Computed values

the reaction chd* → cyclo[CH2CHCHCHCHCH]* + H* on Rh(111) precovered with 1.9 acac per nm², 1.57 nm² cell, acac: acetylacetonate, chd: 1,3-cyclohexadiene | r²SCAN+rVV10//rev-vdW-DF2 (remark: the same calculation in rev-vdW-DF2 missed its lab check on clean surfaces' barriers; the slab's lower magnetic state isn't used) | forward barrier E_a,fwd, referenced to the adsorbed reactant 0.15 eV